Computed values

At the r²SCAN+SOC level, a Ru_Si× center (site 3 of 3) in ruthenium platinum palladium silicide Ru₃PtPd₂Si₃ (Pm, #6) (36-site supercell, all Δμ = 0 relative to the elemental phases) (remark: doubtful: it includes the strain energy of another functional's geometry) shows a ΔEf of 3.06 eV.